First-principles data

Y3RuNi2 in P4/mmm, (101) surface, 12.7 Å film
functional: DFT (r2SCAN)
mean nearest-neighbour distance: 2.777 angstrom
separation of the film's two opposite outermost atomic planes: 11.67 angstrom
separation of the closest pair of atoms: 2.655 angstrom